Simulation summary

PBEsol ΔSCF on HSE06 geometries predicts that a Zr atom (bonded to 6 O at 2.05 to 2.60 Å; 2.1 Å from the defect's centre; 1.6 Å into the amorphous ZrO2 from the interface) at an O vacancy (charge 0; 1.8 Å into the amorphous ZrO2 from the interface) in a stack of amorphous Al2O3 with an amorphous ZrO2 overlayer (remark: atoms' shifts narrowly missed their lab check; one small model of the interface) has a core-level Zr 3d binding-energy shift (relative to the same atom without the defect) of -1.08 eV, an initial-state part of the Zr 3d shift (relative to the same atom without the defect) of -0.27 eV and a final-state (screening) part of the Zr 3d shift (relative to the same atom without the defect) of -0.81 eV.

PBEsol ΔSCF on HSE06 geometries predicts that a Zr atom (bonded to 6 O at 2.03 to 2.63 Å; 4.4 Å from the defect's centre; 6.0 Å into the amorphous Hf0.5Zr0.5O2 from the interface) at interstitial H (charge +1; 4.6 Å into the amorphous Hf0.5Zr0.5O2 from the interface) in a stack of amorphous SiO2 with an amorphous Hf0.5Zr0.5O2 overlayer (remark: atoms' shifts narrowly missed their lab check; one small model of the interface) has a core-level Zr 3d binding-energy shift (relative to the same atom without the defect) of 0.17 eV, an initial-state part of the Zr 3d shift (relative to the same atom without the defect) of 0.20 eV and a final-state (screening) part of the Zr 3d shift (relative to the same atom without the defect) of -0.03 eV.